When Y2IrSi2 (P4/mbm) is calculated with HSE, the calculated Eg is 0.00 eV.
We ran LDA on a (110)-oriented film of CrIr₄ (approximately 8 Å thick, {210} in cubic notation) and found that its calculated Eg is 0.00 eV.
We ran r²SCAN on a 2D slab of HfTaSe₂Te₂ (Cm) (1 ML) and found that its calculated Eg is 0.00 eV.
When the (11-20) surface of corundum-type In2O3 (R-3c) (8.3 Å film) is calculated with r²SCAN, the calculated Eg is 1.14 eV. Experiment gives bulk In2O3 (corundum type, R-3c) a band gap of 3.0 eV (approximate).
When the (110) ordered W₀.₅Mo₀.₅Pt₂ surface (P4/mmm) (thickness t = 5.8 Å) is calculated with HSE, the calculated Eg is 0.00 eV.
We ran WC on KNaTlPO4 (I-4) and found that its calculated Eg is 3.47 eV.
When the (010) Sr₂Ag₂ZrS₅ surface (C2/m) (thickness t = 5.8 Å) is calculated with LDA, the calculated Eg is 0.23 eV.
We ran HSE12s on the (001) NiCu₃ surface (Pmmn) (thickness t = 12.9 Å) and found that its calculated Eg is 0.00 eV. Measurements on bulk Cu0.75Ni0.25 (alloy, Fm-3m) find a band gap of 0 eV (metallic, no gap).
We ran r2SCAN+D3(BJ) on MgAgZn₂ (I4̄m2) and found that its calculated Eg is 0.00 eV.
We ran PBEsol+DMFT on the (001) A15 Fe surface (Pm3̄n) (thickness t = 9.4 Å) and found that its calculated Eg is 0.00 eV. Experimentally, bulk Fe (phase not stated) has a band gap of 0 eV (a metal, no gap).
We ran HSE06+D3 on TaMoReSe₆ (Cm) and found that its calculated Eg is 1.15 eV.
When the (112̄0) ordered In₀.₄Al₀.₆P surface (R3m) (thickness t = 8.0 Å) is calculated with HSE, the calculated Eg is 2.02 eV.